CdZn4Se5 (R3m), (11-20) surface, 6.2 Å film; rev-vdW-DF2 (remark: doubtful: it includes the strain energy of another functional's geometry); surface energy: 0.46 J/m²
TiSiGe (Fdd2), (100) surface, 3.7 Å film; DFT (LDA); density of states within about 0.2 eV of the Fermi level: 0.656 states/eV per atom
Si2GeSn (R3m), (11-20) surface, 6.1 Å film, hydrogen-capped; MACE-MPA-0 (machine-learned potential); surface energy relative to the bulk and H2 molecules: 0.152 J/m²
W4Se5S3 (Cm), neutral S-on-W antisite (site 4 of 4), 24-atom cell; PBE+D3(BJ); mean outward shift of the defect site's first shell of neighbours: 0.029 Å; largest shift of a host atom: 0.139 Å
InAlO3 (010) (Cc), 9.2 Å slab; HSE06@PBE; electron affinity: 4.25 eV
ScInAlN3 (P21/m); DFT (PBE) (remark: doubtful); mean electron effective mass: 0.64 electron masses
InGa2AlO6 (R3), lead on the indium site, 1 in every 4 substituted; DFT (PBEsol); lattice constant a: 5.118 Å; lattice constant c: 13.49 Å; mean distance from the doped site to its 6 nearest neighbours: 2.318 Å; change in volume per atom: 1.261 %
AlGaSeS, atomically thin sheet; DFT (PBE) (remark: doubtful); ionization potential: 5.31 eV
In8TeSSe6 (Cm); PET-OMAD-S+D3(BJ) (machine-learned potential); formation energy: -0.41 eV per atom
MoW3Se6Te2, atomically thin sheet; HSE06@PBE; calculated band gap: 1.79 eV
Bi4S3Se3 (C2/m), atomically thin sheet, 2-layer; PBE+D3(BJ); electron affinity: 5.17 eV
γ-gallium(II) selenide, atomically thin sheet, 1 layer thick; DFT (LDA) (remark: doubtful: it includes the strain energy of another functional's geometry); formation energy: -0.51 eV per atom
BiGaO3 (R3c), neutral oxygen vacancy, 30-atom host supercell; r²SCAN+D3(BJ); calculated widest gap near the Fermi level: 1.991 eV; calculated gap between filled and empty levels: 1.991 eV
Ta2VC3 (Immm), (010) surface, 4.4 Å film; PET-OMAD-S (machine-learned potential); surface energy: 1.65 J/m²
Ti3Ta3C4Si2 (P3m1), neutral tantalum vacancy (site 1 of 3), 48-atom supercell, referenced to the pure elements; DFT (r2SCAN) (remark: doubtful: it includes the strain energy of another functional's geometry); formation energy: 2.57 eV
scandium(III) oxide (10-11) (R-3c), 4.4 Å slab; DFT (PBE); mean distance to the nearest neighbour: 1.999 Å; distance between the film's outermost nuclei: 2.772 Å; shortest distance between two atoms: 1.964 Å
SrCaH4 (Pmc21), (010) surface, 13.9 Å film; PET-MAD-S 1.6 (machine-learned potential); surface energy: 0.66 J/m²
Sn7ZnO8 (Cm); SevenNet-0+D3(BJ) (machine-learned potential); volume: 16.8 Å³ per atom
ZrSnSe4 (C2/m); DFT (LDA); density of states within about 0.2 eV of the Fermi level: 0.274 states/eV per atom
CSi7 (P-4m2), nitrogen on the carbon site, 1 in every 4 substituted; DFT (r2SCAN); density of states within about 0.4 eV of the Fermi level: 0.085 states/eV per atom
1T-HfS2 (P-3m1), sheet, 5 layers; DFT (LDA); ionization potential: 6.32 eV
Y3ScSi6N8O6 (Cm); DFT (r2SCAN) (remark: doubtful: it includes the strain energy of another functional's geometry); energy of mixing from Y2Si3N4O3 and Sc2Si3N4O3 in the P-421m structure: 1.366 meV/atom
lithium calcium germanate (100) (I-42m), 5.1 Å slab; DFT (PBEsol); electron affinity: 3.46 eV
Al3InSb4 (P-43m), neutral aluminum antisite on the antimony site, 32-atom supercell, referenced to the pure elements; DFT (PBE) (remark: doubtful); formation energy: 1.93 eV